{"formula": "Ti-Ta-Co compound Ti2Ta2Co", "sg": "I4/mmm", "xc": "DFT (r2SCAN)", "plasma frequency ωp [eV]": 4.87, "RMS Fermi velocity [×10⁵ m/s]": 3.73, "resistivity–mean free path product (ρλ) [×10⁻¹⁶ Ω m²]": 8.31, "minimum plasma energy ħω_p [eV]": 2.00, "ωp,max [eV]": 5.80, "ρλ along the most favorable axis [×10⁻¹⁶ Ω m²]": 5.95}
{"formula": "Y2ScIn3", "sg": "P4/mmm", "xc": "DFT (r2SCAN)", "plasma frequency ωp [eV]": 3.29, "RMS Fermi velocity [×10⁵ m/s]": 4.41, "resistivity–mean free path product (ρλ) [×10⁻¹⁶ Ω m²]": 23.7, "minimum plasma energy ħω_p [eV]": 2.52, "ωp,max [eV]": 3.62, "ρλ along the most favorable axis [×10⁻¹⁶ Ω m²]": 20.7}